cassiterite (SnO2), indium dopant on a tin site paired with an indium dopant on a tin site, charge +1, spin 3/2, about C1 symmetry, nucleus: O with 1 Sn at 2.13 Å and 2 In at 2.22 to 2.29 Å, with the most spin by r2SCAN on HSE06 geometries (remark: a lower, rearranged state exists; a state with opposed spins is lower; the ground state is unsure; in a test radical the isotropic part was over 25% off the all-electron value) → isotropic hyperfine parameter a for ¹⁷O -33.2 MHz, ¹⁷O dipolar hyperfine coupling T (A∥ = a_iso + 2T) -40.9 MHz
ferroelectric orthorhombic HfO2, oxygen interstitial paired with a zirconium dopant on a hafnium site, charge +1, spin 1/2, about C1 symmetry, nucleus: O with 3 Hf at 2.06 to 2.15 Å, 2.54 Å from the atom with the most spin by DD-PBE0 on HSE06 geometries (remark: this charge is never the stable one; the electron may be partly the host's own) → isotropic hyperfine parameter a for ¹⁷O -8.25 MHz, ¹⁷O dipolar hyperfine coupling T (A∥ = a_iso + 2T) -6.56 MHz, ¹⁷O quadrupole coupling constant 2.44 MHz, Voronoi spin population of the atom 0.037 electrons
MgO, sodium dopant on a magnesium site, charge 0, spin 1/2, about Cs symmetry, nucleus: O with 5 Mg at 2.02 to 2.12 Å and 1 Na at 2.21 Å, 3.09 Å from the atom with the most spin by r2SCAN on HSE06 geometries (remark: HSE06, which gave the structure, may spread the hole too far; its structure isn't quite that of the measured centre; in a test radical the isotropic part was over 25% off the all-electron value) → isotropic hyperfine parameter a for ¹⁷O -5.01 MHz, ¹⁷O dipolar hyperfine coupling T (A∥ = a_iso + 2T) -7.81 MHz
low quartz (SiO2), zirconium dopant on a silicon site paired with a zirconium dopant on a silicon site, charge -1, spin 1/2, about C1 symmetry, nucleus: O with 1 Si at 1.59 Å and 1 Zr at 1.97 Å, 4.64 Å from the atom with the most spin by r2SCAN on HSE06 geometries (remark: a lower, rearranged state exists; in a test radical the isotropic part was over 25% off the all-electron value) → isotropic hyperfine parameter a for ¹⁷O -16.7 MHz, ¹⁷O dipolar hyperfine coupling T (A∥ = a_iso + 2T) -3.47 MHz